Simulation summary

Within r2SCAN ΔSCF on r2SCAN+rVV10 geometries, a Sb atom (in Cl2Sb; bonded to 2 Cl, and to N of the surface) of the adsorbed product of the step N-H* + SbCl3 → N-SbCl2* + HCl on (0001) surface of β-Si$_{3}$N$_{4}$ with NH$_{2}$ and NH coverages of 6.0 and 6.0 nm⁻² (coverage 0.67 per nm²) (remark: its lab check passed, but had no case like this; its calibration, in a metal, may not carry over; the product may have lower forms; less sure, as electrons probably drifted into a level that the hole pulls down) is found to have an E$_{B}$(Sb 3d5/2) (adsorbate-free surface E$_{vac}$ = 0, calibrated to one experimental line) of 534.76 eV. Within PBEsol ΔSCF on r2SCAN+rVV10 geometries, a Sb atom (in C8H23OSb2Si2; bonded to O and Sb, and to O of the surface) of the adsorbed product of the step O-Sb(OEt)2* + Sb(SiMe3)3 → O-Sb(OEt)(Sb(SiMe3)2)* + SiMe3(OEt) (earlier: Sb(OEt)3 binds at O-H and loses OEt as EtOH) on hydroxylated α-cristobalite SiO$_{2}$(101) (single silanols, 4.9 OH/nm²) (coverage 0.61 per nm²) (remark: its lab check passed, but had no case like this; its calibration, in a metal, may not carry over; the product may have lower forms; less sure, as electrons probably drifted into a level that the hole pulls down) is found to have an E$_{B}$(Sb 3d5/2) (adsorbate-free surface E$_{vac}$ = 0, calibrated to one experimental line) of 535.43 eV.